Computed values

Formula & Symmetry & System & Theory & Remark & Result \\
\hline
trigonal Pt$_{2}$Al$_{3}$(10-10) surface & No. 164 & 10.9-Å-thick slab & PBEsol & - & work function 4.8 eV \\
trigonal TiSiC$_{2}$ & No. 156 & - & PBEsol & - & modulus of rigidity (Hill average) 75.62 GPa; VRH Young's modulus 200.3 GPa; second-order elastic constant C$_{11}$ 340.6 GPa; second-order elastic constant C$_{12}$ 115.6 GPa \\
MgCdHgZnTe4 & I-4 & - & PET-OMat-S (machine-learned potential) & - & enthalpy of formation -0.5 eV atom⁻¹ \\
trigonal WMoS$_{3}$Se & No. 156 & point defect Mo$_\text{W}$ (q = 0), supercell size: 24 atoms & HSE06 & - & theoretical widest gap in the density of states around E$_{F}$ 1.260 eV; theoretical E$_{gap}$ (HOMO-LUMO) 1.260 eV \\
orthorhombic Ta$_{2}$WMoS$_{8}$ & No. 25 & - & PBE+D3(BJ) & - & DOS within ~0.4 eV of E$_{F}$ 0.330 states/eV per atom \\
monoclinic ordered Ge$_{0.25}$Si$_{0.75}$(001) surface & No. 12 & film thickness: 13.4 Å, termination: H & r2SCAN & - & ionization potential (IP) 4.9 eV \\
WMo3S4Se4 & P3m1 & neutral Mo vacancy (next to 3 S and 3 Se), 36-atom cell & PBE+D3(BJ) & - & theoretical E$_{gap}$ (HOMO-LUMO) 0.000 eV \\
hexagonal MoSeTe & No. 186 & atomically thin sheet, number of layers: 3 & LDA & doubtful & ionization potential (IP) 4.0 eV \\
monoclinic BiGaTe$_{3}$ & No. 12 & - & PBEsol & - & atomic volume 30 A^3/atom \\
TlInP2 & R3m & (11-20) surface, 6.4 Å film & PBE & - & ionization potential (IP) 5.1 eV \\
YB6 & Pm-3m & neutral C interstitial, 28-atom cell, Y-rich & SevenNet-0 (machine-learned potential) & - & E$_{f}$ 1.2 eV \\
Nb4S5Te3 & Cm & - & PBE+D3(BJ) & - & DOS within ~0.4 eV of E$_{F}$ 0.690 states/eV per atom \\